Calculations on Y6SnAs2Se3 in C2/m with r²SCAN+rVV10 yield a small-sphere absorption in water over the 400–700 nm range of 14 μm²/μm³ and a small-sphere absorption in water over the 700–1350 nm range of 14 μm²/μm³.
Calculations on ordered Sr3Sb0.5P1.5 in P2_1/m with r²SCAN+rVV10 yield a calculated smallest direct band-gap energy Eg,dir of 1.09 eV and a calculated energy gap including spin-orbit interaction of 1.06 eV.
Calculations on ScHfTi2As2 in I4mm with r2SCAN yield a ΔEf of -1.05 eV per atom.
With r²SCAN+U+rVV10, we obtain for K4MnCl6 in Im-3m a dE_g/dP of 110 meV/GPa, a calculated V(dE_g/dV) of -1.69 eV, a calculated volume deformation potential of the minimum direct band gap of -2.15 eV, a normalized volume derivative of the magnetic moment, (V/M)(dM/dV) of 0.01 and a B of 15.5 GPa.
With r2SCAN, we obtain for ErAgPb in P-62m a solar absorptance of an opaque sample of 48 %, a daylight transmittance of a 10 nm film of 19 %, a hyperbolic window width of 0.00 eV and an average interband contribution to Im(ε) in the 800–2500 nm range of 23.
With r²SCAN+rVV10, we obtain for Tl2HgPdCl6 in C2/m an average QTAIM charge of Tl of 0.78 e, an average QTAIM charge of Hg of 0.87 e, an average QTAIM charge of Pd of 0.71 e and an average QTAIM charge of Cl of -0.52 e.
Calculations on La2CuAlS5 in Cmc2_1 with HSE06 yield a calculated energy gap of 1.86 eV.
With r²SCAN+rVV10, we obtain for Cr4VTe8 in P-3m1 a cell volume per atom of 25.3 Å³/atom.
Calculations on cubic SrTiO3 in Pm-3m with r2SCAN yield an average QTAIM charge of Sr of 1.63 e, an average QTAIM charge of Ti of 2.34 e and an average QTAIM charge of O of -1.32 e.
Calculations on Nb3TeI4Cl3 in P3m1 with r²SCAN+rVV10 yield an elastic tensor component C11 of 83.0 GPa, an elastic tensor component C12 of 21.7 GPa, an elastic tensor component C13 of 4.7 GPa, an elastic tensor component C33 of 28.5 GPa, an elastic tensor component C44 of 5.4 GPa and an elastic tensor component C14 of 0.1 GPa.
Calculations on Cs3Rb2NaCl6 in C2/m with r²SCAN+rVV10 yield a cell volume per atom of 35.4 Å³/atom.
With r2SCAN, we obtain for RhPd6Ag in C2/m a plasma frequency ωp of 4.56 eV, a vF,rms of 3.52 ×10⁵ m/s, a ρ0 × λ of 11.4 ×10⁻¹⁶ Ω m², a smallest principal plasma frequency of 4.45 eV, a max. plasma freq. of 4.71 eV and a figure of merit ρλ along the optimal transport axis of 10.8 ×10⁻¹⁶ Ω m².
Calculations on LiMgAsO4 in Cmcm with r2SCAN yield a r2SCAN gap without SOC of 4.23 eV.
With HSE06, we obtain for Mg2TcN3 in P-1 a calculated energy gap of 1.89 eV.
With r²SCAN+U, we obtain for Sr4Ti3TaO12 in Im-3m an absolute value of the nuclear quadrupole coupling constant of titanium of 6.54 MHz, a highest NQR transition frequency for Ti of 1.40 MHz and an EFG tensor eigenvalue Vzz for Ta of 0.00 ×10²¹ V/m².
With r2SCAN, we obtain for CoGa4 in R-3m a reflectance at 450 nm of 67 %, a reflectance at 550 nm of 65 %, a reflectance at 633 nm of 63 % and a reflectance at 650 nm of 63 %.